second transition state in the aqueous cleavage of the Si-H bond of Si(AsH2)(SiH3)(OH)-H (a cluster model of silicon with arsenic) by F⁻, 3 further explicit waters, etchant at 1 mol/L, associative path; at this point: Si-H breaks by B3LYP-D4/C-PCM -> Si(central)–H(leaving) bond length 3.028 angstrom, imaginary-mode frequency ν_i (magnitude) 122 cm-1
isolated Ru adatom on a pseudomorphic Zn monolayer on Cu(100) by r2SCAN+rVV10 (remark: not checked against measurements; the adatom is metastable, as it's lower once it enters or rearranges the surface; the adatom is partly embedded, or the surface buckles under it; functionals disagree on its spin; the added element's arrangement is assumed) -> lowest hopping diffusion barrier 0.631 eV, activation barrier for atomic exchange between the adatom and the surface layer 0.635 eV
bare TiN(100) slab, reaction Hthd → C11H19O2* + H* (by C-H scission, with the H going to the surface's N; Hthd = 2,2,6,6-tetramethyl-3,5-heptanedione (enol)), 1.78 nm² supercell by RPBE//r2SCAN+rVV10 (remark: not checked against measurements) -> ΔE_rxn (separated reactants → adsorbed products) 2.26 eV
substitutional nitrogen at the O site in the 180° polarization domain wall lying on (010) in Pca2_1 Hf0.5Zr0.5O2, wall: tetragonal pattern retained and polar layers in register, cation order: alternating planes along c, charge: -1, defect position: (0.25, 0.25, 0.25) in nonpolar parent cell, site: O (CN 4), wall area per defect: 53 Å², wall motion: O stays in its cation tetrahedron by LDA on r2SCAN+rVV10 geometries (remark: not checked against measurements) -> energy barrier for moving the defect-free domain wall over the same wall area 0.080 eV